First-principles data

Within RPBE + transition-state theory with a kT/h prefactor, a Si dangling bond (Si₂O back-bonds) near the interface of SiO2 with Si0.75Ge0.25(001) strained to the Si lattice (0.7 Å into the Si0.75Ge0.25 from interface 2, total charge 0, reaction: Si-F → bare Si + F in a nearby bond) (remark: one path at one site in one model; a lower spin state wasn't relaxed; not checked against measurements) is found to have a log10 k_forward (s⁻¹) at 125 °C of -21.0, a log10 k_forward (s⁻¹) at 400 °C of -6.9, a decimal log of the backward reaction rate in 1/s at 125 °C of 3.7 and a decimal log of the backward reaction rate in 1/s at 400 °C of 7.7.